DFT results

According to DFT (PBEsol), monoclinic Ni3Cu [C2/m, #12] has an electronic density of states near the Fermi level (within about 0.4 eV) of 1.280 states/eV per atom, a degree of spin polarisation around E_F of -56.24 % and a highest spin magnetic moment among all atomic sites of 0.666 μ_B. According to r2SCAN meta-GGA, a neutral Li interstitial in Sn4Ge3 [P1] (28-atom cell, Ge-rich) has a formation energy of -0.31 eV. At the DFT (PBEsol) level, neutral Mn_Ni (next to 8 Fe and 4 Ni) in monoclinic MnFe3Ni4 [P2/m, #10] (32-atom cell, from the pure elements) (remark: doubtful) shows a formation energy of 0.12 eV. At the SevenNet-l3i5 (machine-learned potential) level, tetragonal AgCd2GaO4 [I-42m, #121] shows a formation energy from the elements of -1.10 eV/atom. According to r²SCAN+D3(BJ), neutral V_Zr (next to 6 S) in trigonal Zr3S4Se2 [P-3m1, #164] (36-atom cell, from the pure elements) has a formation energy of 10.04 eV. At the rVV10 level, InBi2Te4 [R-3m] shows an electronic density of states near the Fermi level (within about 0.4 eV) of 0.355 states/eV per atom. According to r2SCAN meta-GGA, neutral V_Mn (site 1 of 2) in orthorhombic Cs2Mn3Se4 [Ibam, #72] (36-atom cell, from the pure elements) (remark: not the ground state) has a formation energy of 2.55 eV. At the HSE06 hybrid DFT level, trigonal KPtO6I [P312, #149] shows an a-axis lattice constant of 5.160 angstrom, a c of 6.073 angstrom, a ρ of 5.420 g/cm^3, a mean nearest-neighbour (NN) spacing of 2.001 angstrom and a min. internuclear distance of 1.894 angstrom. At the HISS level, C_N in monoclinic Zr6N [C2/m, #12] (1 in 4) shows an electronic density of states near the Fermi level (within about 0.4 eV) of 0.497 states/eV per atom. At the HISS level, tetragonal Ti4TaAl5 [P4/mmm, #123] shows an electronic density of states near the Fermi level (within about 0.2 eV) of 0.453 states/eV per atom. According to HSE06 hybrid DFT, the (10-10) facet of trigonal BaMnP2Se8 [P-3, #147] (5.3 Å film) has a vacuum work function of 5.41 eV. According to DFT (PBEsol), the (10-10) facet of rhombohedral Y4Ag2ZnAl [R-3m, #166] (4.4 Å film) has an electronic density of states near the Fermi level (within about 0.2 eV) of 1.081 states/eV per atom. According to DFT (PBEsol), the (100) facet of tetragonal ordered In0.4Al0.6Sb [I-4m2, #119] (4.5 Å film) has an ionization energy of 4.96 eV. At the HISS level, the (010) facet of monoclinic ordered PbSe0.5Te0.5 [C2/m, #12] (17.8 Å film) (remark: doubtful: it includes the strain energy of another functional's geometry) shows an E_surf of 0.27 J/m2. At the HSE06 hybrid DFT level, neutral Tl_Pt (11-fold site) in tetragonal Pt5TlP [P4/mmm, #123] (28-atom cell, from the pure elements) (remark: doubtful: it includes the strain energy of another functional's geometry) shows a formation energy of 2.59 eV. At the r2SCAN meta-GGA level, the (110) facet of tetragonal ordered Sr0.8Ca0.2Te [I4/mmm, #139] (13.1 Å film) shows an ionization energy of 4.76 eV. According to DFT (PBEsol), the (001) surface of NbNiB2 [Pnma] (12.2 Å film) has an electronic density of states near the Fermi level (within about 0.2 eV) of 0.531 states/eV per atom. According to HSE06 hybrid DFT, hexagonal Hf6CuTe2 [P-62m, #189] has an electronic density of states near the Fermi level (within about 0.4 eV) of 0.399 states/eV per atom. At the LAK level, neutral N_i in tetragonal VNi2Al3 [P4/mmm, #123] (24-atom cell, from the pure elements) (remark: doubtful: it includes the strain energy of another functional's geometry) shows a formation energy of -1.16 eV. At the HSE06 hybrid DFT level, a neutral Ta interstitial in K3Ta2PbO9 [P-3m1] (30-atom cell, from the pure elements) (remark: doubtful: it includes the strain energy of another functional's geometry) shows a formation energy of -6.23 eV. According to MACE-MPA-0 (machine-learned potential), orthorhombic La2TaN3O [Immm, #71] has a formation energy from the elements of -1.87 eV/atom. At the r²SCAN+rVV10 level, Cl_S (7-fold site) in orthorhombic Na2PtS2 [Cmc2_1, #36] (1 in 12) shows a substitution energy E_sub of 0.72 eV. According to r2SCAN meta-GGA, neutral Zn_i in trigonal Cd2Zn6S5Se3 [P3m1, #156] (48-atom cell) (remark: doubtful: the cells may differ in a second way, such as a distortion that only some of them made, so their differences needn't come from the stated change) has a maximum host-atom displacement of 1.360 angstrom. According to HSE06 hybrid DFT, KInBr3 [R3] has a formation energy from the elements of -1.34 eV/atom. According to vdW-DF2, Se_Cu (site 1 of 2) in tetragonal Cu3AsS4 [I-42m, #121] (1 in 12) (remark: doubtful: it includes the strain energy of another functional's geometry) has a substitution energy E_sub of 1.54 eV. At the vdW-DF-cx level, Ti10B3C3Si4 [P2/m] shows an electronic density of states near the Fermi level (within about 0.4 eV) of 0.341 states/eV per atom. According to r2SCAN meta-GGA, Nb_Al in D0c Pt3Al (12.5% Nb) has an electronic density of states near the Fermi level (within about 0.4 eV) of 0.490 states/eV per atom. According to DFT (PBEsol), Se_Cl in tetragonal LiAgCl2 [I-42d, #122] (1 in 16) has a substitution energy E_sub of 2.03 eV. At the r2SCAN meta-GGA level, the (010) surface of Ga3Al2N2Sb3 [Cm] (7.7 Å film) shows an E_surf of 0.10 J/m2. According to CAM-B3LYP, neutral V_Rb in monoclinic Cs3RbHg2Sn2 [Pm, #6] (32-atom cell) has a net spin magnetic moment per cell of 1 μ_B and a highest spin magnetic moment among all atomic sites of 0.219 μ_B. At the r2SCAN meta-GGA level, Fe_Ir in tetragonal Sr2IrCoSi2 [P-4m2, #115] (1 in 4) shows an electronic density of states near the Fermi level (within about 0.4 eV) of 0.536 states/eV per atom. According to DSH, neutral V_Al (site 2 of 2) in monoclinic AlB2N3 [Pm, #6] (48-atom cell) has a theoretical E_gap (HOMO-LUMO) of 2.639 eV, a net spin magnetic moment per cell of 1 μ_B and a highest spin magnetic moment among all atomic sites of 0.316 μ_B.